When a polar o-phase (Pca21) ZrO2 (011) film with 8 layers of metal ions and vacuum on both sides (polar axis c, with 1 H2O taken up on each face per 38 Å² cell) is calculated with r2SCAN+rVV10 (remark: this method missed its lab check; includes the effect of the field from its faces' net charge; the bare film is only metastable; it may have no barrier to the lower form; only metastable), the mean H2O uptake energy per molecule, relative to the adsorbate-free film (negative if downhill) is -1.953 eV.
We ran r2SCAN on cubic ruthenium [Fm-3m, #225] (in tension along [211], other stresses relaxed) and found that its lateral strain normal to both the tensile axis and [01-1] at 1% elongation is -0.2 %, its lateral strain normal to both the tensile axis and [01-1] at 2.5% elongation is -0.4 % and its lateral strain normal to both the tensile axis and [01-1] at 5% elongation is -0.8 %.
When the reaction CH3CH(CH3)O* → CH3C(CH3)O* + H* on Co(0001) is calculated with r2SCAN+rVV10//rev-vdW-DF2 (remark: not checked against measurements), the surface reaction energy ΔE, each adsorbate in its own cell is 0.34 eV.
We ran r2SCAN+rVV10 on orthorhombic antipolar Hf0.5Zr0.5O2 (space group No. 61, Pbca) containing barium on 3.12% of its cation sites and charge-balancing oxygen vacancies on 1.56% of its O sites (clamped to the polar phase's (001) plane at 0% biaxial strain, in its own lowest orientation, one quasi-random Zr16Hf15BaO63 cell) (remark: not checked against measurements) and found that its minimum pseudocubic lattice parameter is 5.043 Å, its pseudocubic lattice parameter bpc, with apc ≤ bpc ≤ cpc is 5.087 Å and its largest of the three pseudocubic cell lengths is 5.272 Å.
We ran PBEsol on rescaled r2SCAN geometries on a free-standing 2.25 nm thick (100) film of HfN [Fm-3m] (10 atomic layers) (remark: this method missed its lab check on elements' work functions) and found that its work function Φ is 2.34 eV.
When an O vacancy in amorphous In-Ga-Sn-Zn oxide (In:Ga:Sn:Zn = 2:1:1:2) (mean over sites, Fermi level at the conduction band minimum, against ½O2) is calculated with r2SCAN (remark: a learned potential made the glass; not checked against measurements; some of its traps are shallow in r2SCAN, and may ionise in a larger cell), the formation energy in charge state 0 is 3.68 eV.
We ran LAK on r2SCAN geometries on an O atom (bonded to 1 In and 3 Ga; to 1 In and 2 Ga without the defect; 2.38 Å from the defect) at an O vacancy (charge 0; the missing O was bonded to 2 In and 2 Ga; nearest metals Ga at 1.0 Å, Ga at 2.2 Å, In at 2.2 Å, In at 2.8 Å and Ga at 3.2 Å) in amorphous In-Ga-O with In:Ga = 1:5 (remark: such values missed their lab check; a learned potential made the glass) and found that its oxygen-17 quadrupolar coupling C_Q is -2.69 MHz.
We ran optB88-vdW//rev-vdW-DF2 on surface-bound CH2NCH on aluminum-terminated Ni2Al3(10-11) (remark: the same calculation in rev-vdW-DF2 missed its lab check) and found that its formation energy taking CH4(g), NH3(g) and H2(g) as reference states is 1.64 eV.
When an O atom (bonded to 4 Zn; 3.88 Å from the defect) at interstitial H (charge +1; as a hydroxyl; nearest metals Zn at 2.4 Å, Ga at 2.5 Å, In at 2.7 Å, In at 2.7 Å and In at 3.0 Å) in amorphous In-Ga-Zn-O (In:Ga:Zn = 5:1:6) is calculated with LAK on r2SCAN geometries (remark: such values missed their lab check; a learned potential made the glass; includes a lasting rearrangement of the glass), the oxygen-17 quadrupolar coupling C_Q is 2.46 MHz.
We ran r2SCAN+rVV10 on the reconstructed (101) surface of α-cristobalite SiO2 with NH2, with 3.7 HF per nm² adsorbed (1.63 nm² cell) (remark: the surface is metastable, as it has a lower form) and found that its mean net atomic charge (Bader) of added H with 1 N neighbours is 0.40 e and its average H–N distance for added H with 1 bonded N neighbours is 1.018 Å.
We ran LDA on Hf0.5Zr0.5O2 in the polar orthorhombic phase (space group Pca2_1, No. 29) with uncompensated V_O on 1.56% of O sites ((001) film at 0% biaxial strain, one quasi-random Hf16Zr16O63 cell, uniform polarization reversal through the tetragonal structure) (remark: not checked against measurements) and found that its ΔEsw (switching barrier) is 60.2 meV per formula unit, its energy of the switched state relative to the initial state, with the dopant sites unchanged is -0.3 meV per formula unit and its switched charge density along c divided by two (Ps) is 57.7 μC cm⁻².
We ran r2SCAN+rVV10 on Pd adatom at a close-packed Au(100) step (remark: this method missed its lab check on barriers) and found that its activation energy for adatom hopping on the upper terrace is 0.917 eV, its diffusion barrier for hopping along the lower step edge is 0.514 eV, its hopping barrier for interlayer transport down the step, measured from the upper-edge site is 1.174 eV, its step-edge (Ehrlich–Schwoebel) barrier for interlayer hopping, descent saddle minus terrace saddle is 0.211 eV, its push-out barrier for step descent, from the upper edge is 0.483 eV and its EES (exchange), descent saddle relative to terrace saddle is -0.479 eV.